TiN(111), with a full layer of O in the places of the next N, and H on one O in three, C atom (in C8H27HfN4; bonded to 3 H and N; one of 8 alike) of reacted Hf(NMe2)4 (turned into C8H27HfN4 (with H3 from the slab, on O)), coverage 0.62 per nm² | r2SCAN ΔSCF on r2SCAN+rVV10 geometries (remark: its lab check passed, but had no case like this; an idealized termination; other products may be lower; the hole is probably overscreened in this small cell) | C 1s core-level binding energy (CLBE, Fermi-level reference, aligned to one measured peak) 287.33 eV
α-cristobalite SiO2(101) with 4.9 single silanols per nm², C atom (in a molecule with no bond to the surface; bonded to 2 H, N and C; one of 2 alike) of intact adsorbed SiH3(NEt2), coverage 0.61 per nm² | HSE06 ΔSCF on r2SCAN+rVV10 geometries (remark: its lab check passed, but had no case like this) | C 1s core ionization energy (relative to the vacuum level of the surface with no adsorbate, calibrated using one experimental peak) 291.18 eV
adsorbate-free Ir(111), C atom (in C7H9Ru; bonded to 3 C and Ru) of the adsorbed product of the step Ru(EtCp)2 → Ru(EtCp)* + EtCp*, adsorbed at an areal density of 0.98/nm² | RPBE ΔSCF on r2SCAN+rVV10 geometries (remark: its lab check passed, but had no case like this; the product may have lower forms) | C 1s core-level binding energy (CLBE, Fermi-level reference, aligned to one measured peak) 284.45 eV
Ru(0001), with a full layer of H in fcc hollows, C atom (in a molecule with no bond to the surface; bonded to 3 H and C; one of 3 alike) of intact adsorbed AlEt3, coverage 0.99 per nm² | RPBE ΔSCF on r2SCAN+rVV10 geometries (remark: its lab check passed, but had no case like this) | C 1s core-level binding energy (CLBE, Fermi-level reference, aligned to one measured peak) 283.83 eV
adsorbate-free Mo(110), C atom (in C8H21N2Si; bonded to N and 3 C; one of 2 alike) of reacted SiH2(NHtBu)2 (split into C8H21N2Si (on Mo) and H (on Mo)), adsorbed at an areal density of 0.65/nm² | PBEsol ΔSCF on r2SCAN+rVV10 geometries (remark: its lab check passed, but had no case like this; other products may be lower) | C 1s core-level binding energy (CLBE, Fermi-level reference, aligned to one measured peak) 286.36 eV
(2×1)-reconstructed Si$_{0.5}$Ge$_{0.5}$(100) with each dimer atom capped by a single Cl, C atom (in C4H10Al; bonded to 2 H, C and Al; one of 2 alike) of reacted AlEt3 (split into C4H10AlCl (with Cl from the slab, with no bond to the surface) and C2H5 (on Si)), adsorbed at an areal density of 0.82/nm² | PBEsol ΔSCF on r2SCAN+rVV10 geometries (remark: its lab check passed, but had no case like this; one random arrangement of the alloy; other products may be lower) | C 1s core ionization energy (relative to the vacuum level of the surface with no adsorbate, calibrated using one experimental peak) 288.48 eV
bare diamond(100), with symmetric dimers (2×1), C atom (bonded to H and 2 C, and to C of the surface) of intact adsorbed acetylacetone (enol), coverage 0.99 per nm² | HSE06 ΔSCF on r2SCAN+rVV10 geometries (remark: at best metastable, as a reacted form is lower) | C 1s core ionization energy (relative to the vacuum level of the surface with no adsorbate, calibrated using one experimental peak) 290.35 eV | C 1s core-level shift with respect to the substrate line -0.65 eV
clean (10$\bar{1}$0) surface of AlN, C atom (in C6H14N; bonded to 3 H and C; C-C 1.53 Å; one of 2 alike) of the adsorbed product of the step SiH3(NiPr2) → SiH3* + NiPr2*, adsorbed at an areal density of 1.08/nm² | HSE06 ΔSCF on r2SCAN+rVV10 geometries (remark: its lab check passed, but had no case like this; the product may have lower forms) | C 1s core ionization energy (relative to the vacuum level of the surface with no adsorbate, calibrated using one experimental peak) 290.01 eV
fluorinated monoclinic HfO2(-111), with 18.3 F per nm², C atom (bonded to 3 H and C) of intact adsorbed BuSH, coverage 0.76 per nm² | HSE06 ΔSCF on r2SCAN+rVV10 geometries (remark: its lab check passed, but had no case like this; the surface is metastable, as it has a lower form; a bond of the surface opens) | C 1s core ionization energy (relative to the vacuum level of the surface with no adsorbate, calibrated using one experimental peak) 290.35 eV
clean (110) surface of RuAl, C atom (bonded to H and 2 C, and to Ru of the surface; one of 5 alike) of intact adsorbed NiCp2, adsorbed at an areal density of 1.00/nm² | PBEsol ΔSCF on r2SCAN+rVV10 geometries (remark: its lab check passed, but had no case like this; partly dissociated, with a bond stretched by over 18%) | C 1s core-level binding energy (CLBE, Fermi-level reference, aligned to one measured peak) 284.14 eV
ZrO$_2$($\bar{1}$11) (monoclinic, clean surface), C atom (bonded to 2 H, C and S) of intact adsorbed BuSH, adsorbed at an areal density of 0.75/nm² | r2SCAN ΔSCF on r2SCAN+rVV10 geometries (remark: its lab check passed, but had no case like this; at best metastable, as a reacted form is lower) | C 1s core ionization energy (relative to the vacuum level of the surface with no adsorbate, calibrated using one experimental peak) 290.70 eV
bare 4H-SiC(11$\bar{2}$0), surface C atom (bonded to H and 3 Si; 0.1 Å below the adsorbate-free surface's top heavy atom) beside reacted acetic acid (split into C2H3O2 (on C and Si) and H (on C)), adsorbed at an areal density of 0.93/nm² | PBEsol ΔSCF on r2SCAN+rVV10 geometries (remark: other products may be lower) | C 1s core ionization energy (relative to the vacuum level of the surface with no adsorbate, calibrated using one experimental peak) 288.38 eV | C 1s core-level shift with respect to the substrate line 0.28 eV